ordered Hf₀.₅Zr₀.₅O₂ (Pc), gallium–nitrogen defect pair (Ga_Hf–N_O), polar orthorhombic phase, Hf and Zr in alternate (001) planes, charge +1, spin 1/2, on the O site with 2 Hf and 1 Zr at a mean 2.11 Å, about C1 symmetry, nucleus: Zr with 7 O at 2.04 to 2.31 Å, 3.08 Å from the atom with the most spin by PBEsol on HSE06 geometries (remark: the isotropic part lacks core polarization) → ⁹¹Zr anisotropic hyperfine coupling constant b (A∥ = a + 2b) -3.44 MHz
single Se atom with free-standing graphene containing a 21.8° tilt boundary of 5- and 7-membered rings by transition-state theory on rev-vdW-DF2 on r2SCAN+rVV10 geometries (remark: not checked against measurements; bonds of the sheet break open; the atom probably desorbs more easily than it passes; rough, by a factor of ten or more; no tunnelling) → log10 of the rate constant in s⁻¹ for crossing the barrier through the sheet from the landing site at 25 °C -100.7, log10 of the rate constant in s⁻¹ for crossing the barrier through the sheet from the landing site at 400 °C -38.0
interstitially incorporated Ir in amorphous GeSe, defect charge 0, ensemble average over cells by DFT-r2SCAN (remark: not checked against measurements; a learned potential made the glass; charge or spin leaves the guest in some cells; a saddle is unconfirmed; a lower path may be missing) → energy barrier to migrate 10 Å from the most stable site 2.69 eV
α-quartz SiO₂(10-10) with 7.6 vicinal OH/nm², Ga atom (bonded to 3 C, and to O of the surface) of intact adsorbed GaMe3, coverage = 0.76/nm2 by r2SCAN+rVV10 → shortest Ga-C bond distance 1.97 angstrom, largest bonded Ga–C distance 1.98 angstrom, distance from adsorbate Ga to the bonded surface O atom 2.18 angstrom, vertical distance above the highest heavy atom of the adsorbate-free surface 2.1 angstrom